Within r2SCAN meta-GGA, β-Ga<sub>2</sub>O<sub>3</sub> (space group C2/m) doped with 1.6×10²¹ cm⁻³ Ge (4.17% substitution on the Ga sublattice) (periodic array of neutral dopants, site beside 4 O, at the undoped r2SCAN lattice, a competing form, moved to the site beside 6 O, site symmetry m) (remark: not checked against measurements) is found to have an energy relative to the preferred form with site symmetry m of 0.09 eV, an avg. NN bond length at the Ge atom of 1.933 Å, a smallest first-neighbour distance around germanium of 1.885 Å, a longest bond length around Ge of 1.993 Å and a Ge off-centering distance of 0.02 Å.
Within r2SCAN meta-GGA, R3m InGaZnO<sub>4</sub> with 2.78% of the O atoms replaced by Se (1.4×10²¹ cm⁻³) (crystal with Ga and Zn in separate layers, periodic array of neutral dopants, site beside 1 Ga and 3 Zn, at the undoped r2SCAN lattice, a competing form, moved to the site beside 1 Zn and 3 In, site symmetry m) (remark: not checked against measurements) is found to have an energy relative to the preferred form with site symmetry m of 0.27 eV, an avg. NN bond length at the Se atom of 2.436 Å, a smallest first-neighbour distance around selenium of 2.226 Å, a longest bond length around Se of 2.508 Å and a Se off-centering distance of 0.26 Å.
Within r2SCAN meta-GGA, β-Ga<sub>2</sub>O<sub>3</sub> (space group C2/m) doped with 1.6×10²¹ cm⁻³ Ti (4.17% substitution on the Ga sublattice) (periodic array of neutral dopants, site beside 6 O, at the undoped r2SCAN lattice, a competing form, moved to the site beside 4 O, site symmetry m) (remark: not checked against measurements) is found to have an energy relative to the preferred form with site symmetry m of 0.69 eV, an avg. NN bond length at the Ti atom of 1.899 Å, a smallest first-neighbour distance around titanium of 1.851 Å, a longest bond length around Ti of 1.921 Å, a Ti off-centering distance of 0.20 Å and a total moment μ<sub>tot</sub> per dopant of 0.86 Bohr magnetons.
Within r2SCAN meta-GGA, β-Ga<sub>2</sub>O<sub>3</sub> (space group C2/m) doped with 1.6×10²¹ cm⁻³ Sb (4.17% substitution on the Ga sublattice) (periodic array of neutral dopants, site beside 6 O, at the undoped r2SCAN lattice, lowest competing form, moved to the site beside 4 O, site symmetry 1) (remark: not checked against measurements) is found to have an energy relative to the preferred form with site symmetry m of 0.28 eV, an avg. NN bond length at the Sb atom of 2.037 Å, a smallest first-neighbour distance around antimony of 1.988 Å, a longest bond length around Sb of 2.094 Å and a Sb off-centering distance of 0.39 Å.
Within r2SCAN meta-GGA, monoclinic β-Ga<sub>2</sub>O<sub>3</sub> (C2/m) with 1.67% of the O atoms replaced by H (9.5×10²⁰ cm⁻³) (periodic array of neutral dopants, site beside 3 Ga (1 of them tetrahedral), at the undoped r2SCAN lattice, a competing form, moved to the site beside 3 Ga (2 of them tetrahedral), site symmetry m) (remark: not checked against measurements) is found to have an energy relative to the preferred form with site symmetry m of 0.19 eV, an avg. NN bond length at the H atom of 1.967 Å, a smallest first-neighbour distance around hydrogen of 1.724 Å, a longest bond length around H of 2.454 Å and a H off-centering distance of 0.30 Å.
R3m InGaZnO<sub>4</sub> with 25% of the Zn atoms replaced by Ta (3.1×10²¹ cm⁻³) (crystal with Ga and Zn in separate layers, periodic array of neutral dopants, at the undoped r2SCAN lattice, a competing form, site symmetry 3m) was studied in r2SCAN meta-GGA (remark: not checked against measurements), where its energy relative to the preferred form with site symmetry m equals 0.06 eV, its avg. NN bond length at the Ta atom equals 2.055 Å, its smallest first-neighbour distance around tantalum equals 1.993 Å, its longest bond length around Ta equals 2.227 Å, its Ta off-centering distance equals 0.11 Å and its total moment μ<sub>tot</sub> per dopant equals 1.75 Bohr magnetons.
P63mc 4H-SiC with 6.25% N occupancy of the Si sublattice (3.0×10²¹ cm⁻³) (periodic array of neutral dopants, site beside 4 C (quasi-cubic), at the undoped r2SCAN lattice, lowest competing form, moved to the site beside 4 C (hexagonal), site symmetry m) was studied in r2SCAN meta-GGA (remark: not checked against measurements), where its energy relative to the preferred form with site symmetry m equals 0.13 eV, its avg. NN bond length at the N atom equals 1.818 Å, its smallest first-neighbour distance around nitrogen equals 1.592 Å, its longest bond length around N equals 2.461 Å, its N off-centering distance equals 0.29 Å and its total moment μ<sub>tot</sub> per dopant equals 0.91 Bohr magnetons.
Within r2SCAN meta-GGA, ZnO (hexagonal, P63mc) with 2.78% Nb occupancy on the Zn site (1.2×10²¹ cm⁻³) (periodic array of neutral dopants, at the undoped r2SCAN lattice, a competing form, site symmetry 3m) (remark: not checked against measurements) is found to have an energy relative to the preferred form with site symmetry m of 0.05 eV, an avg. NN bond length at the Nb atom of 2.008 Å, a smallest first-neighbour distance around niobium of 1.985 Å, a longest bond length around Nb of 2.076 Å, a Nb off-centering distance of 0.26 Å and a total moment μ<sub>tot</sub> per dopant of 1.53 Bohr magnetons.
Within r2SCAN meta-GGA, β-Ga<sub>2</sub>O<sub>3</sub> (space group C2/m) doped with 1.6×10²¹ cm⁻³ Ce (4.17% substitution on the Ga sublattice) (periodic array of neutral dopants, site beside 6 O, at the undoped r2SCAN lattice, a competing form, moved to the site beside 4 O, site symmetry m) (remark: not checked against measurements) is found to have an energy relative to the preferred form with site symmetry m of 0.64 eV, an avg. NN bond length at the Ce atom of 2.134 Å, a smallest first-neighbour distance around cerium of 2.111 Å, a longest bond length around Ce of 2.167 Å, a Ce off-centering distance of 0.02 Å and a total moment μ<sub>tot</sub> per dopant of 0.82 Bohr magnetons.
β-Ga2O3 (C2/m) with W on 4.17% of the Ga sites (1.6×10²¹ cm⁻³) (periodic array of neutral dopants, site beside 6 O, at the undoped r2SCAN lattice, a competing form, site symmetry m) was studied in r2SCAN meta-GGA (remark: not checked against measurements), where its energy relative to the preferred form with site symmetry m equals 1.09 eV, its avg. NN bond length at the W atom equals 2.045 Å, its smallest first-neighbour distance around tungsten equals 1.937 Å, its longest bond length around W equals 2.138 Å and its W off-centering distance equals 0.02 Å.